Calculated properties

Helium diffusing interstitially in RuAl [No. 221] (under 1 bar of He, as if the solution stayed dilute and no compound formed) was studied in r2SCAN + harmonic transition-state theory (remark: not checked against measurements; the barrier differs much at the rougher settings that chose the path), where its log10 permeability in atoms/(m·s) at 100 °C equals -52.3, its log10 permeability in atoms/(m·s) at 400 °C equals -21.6 and its log10 permeability in atoms/(m·s) at 800 °C equals -7.4.
He migration by the interstitial mechanism in Mo [Im-3m] (under 1 bar of He, as if the solution stayed dilute and no compound formed) was studied in PBEsol + harmonic transition-state theory on rescaled r2SCAN geometries and vibrations (remark: not checked against measurements; rough, as the barrier is comparable to kT), where its log10 permeability in atoms/(m·s) at 100 °C equals -55.3, its log10 permeability in atoms/(m·s) at 400 °C equals -23.4 and its log10 permeability in atoms/(m·s) at 800 °C equals -8.6.